Calculated properties

Compound & Space group & Case & Theory & Remark & Result \\
\hline
AlO$_6$TiY$_2$ & P4/mmm, no. 123 & - & PBE & - & volume 11.0 Å³/atom \\
Hg2STe & P3m1 & -1% uniaxial strain along [0001] & PBEsol & - & lowest optical phonon at the zone centre (negative if imaginary) 15.27 cm⁻¹ \\
C$_2$TaV & P-6m2, no. 187 & - & MACE-MPA-0 (machine-learned potential) & - & formation energy -0.49 eV/atom \\
Al3NPAs & P3m1 & - & MACE-MPA-0 (machine-learned potential) & - & elastic constant C44 33.25 GPa; Poisson's ratio (Hill average) 0.340; Vickers hardness (empirical estimate) 5.026 GPa; longitudinal speed of sound in a polycrystal 6.641 km/s; transverse speed of sound in a polycrystal 3.267 km/s; elastic Debye temperature 418.1 K \\
CGe$_3$ & P-4m2, no. 115 & - & GFN1-xTB (tight binding) & without LO-TO splitting & highest zone-center phonon 441 cm-1 \\
InAlBi2 & P3m1 & - & PBE & - & formation energy 0.05 eV/atom \\
B2 YZn & Pm-3m, no. 221 & at 2 gigapascals & PBE & - & density of states within about 0.2 eV of the Fermi level 1.132 states/eV per atom; mean Fermi velocity 2.976 10⁵ m/s; Drude plasma energy (mean over directions) 4.162 eV; resistivity times mean free path, ρλ (mean over directions) 10.34 10⁻¹⁶ Ω m² \\
Al$_3$Co$_3$Ni$_2$ & P4mm, no. 99 & - & MACE-MPA-0 (machine-learned potential) & - & elastic constant C11 158.5 GPa; elastic constant C12 170.5 GPa; elastic constant C13 146.5 GPa; elastic constant C33 209.3 GPa; elastic constant C44 113.0 GPa \\
WMoO6 & Cmcm & Cmcm order with 100% unlike pairs & PBE & - & highest zone-centre vibration of the computed cell 1015 cm⁻¹ \\
ordered GaTe$_{0.5}$Se$_{0.5}$ & - & ultrathin sheet, +4.5% uniaxial strain along the shortest lattice vector, other dimensions fixed & HSE06 & doubtful & electron affinity 4.42 eV \\
Ga3Y2Sb5 & Imm2 & - & PET-MAD-S 1.6 (machine-learned potential) & doubtful: it relaxed to a cell whose proportions differ from the given one's by over 8% & shear modulus (Hill average) 11.13 GPa; Young's modulus (Hill average) 30.46 GPa; Poisson's ratio (Hill average) 0.368; longitudinal speed of sound in a polycrystal 3.149 km/s; transverse speed of sound in a polycrystal 1.437 km/s; elastic Debye temperature 154.0 K \\
phenacite-type Ge$_3$N$_4$ & - & (0001) biaxial strain, ε$_∥$ = +3%, ε$_⊥$ = 0 & PBE & - & calculated smallest direct gap 1.025 eV \\